First-principles data

formula; symmetry; system; theory; result
TiMo3S5Se3; P3m1, no. 156; on the lattice of TiSn3S5Se3; rVV10; largest local magnetic moment (spin contribution) 1.699 μB
Al3NPAs; Imm2, no. 44; -2% biaxial strain in the (001) plane; GGA-PBEsol; computed band gap 0.00 eV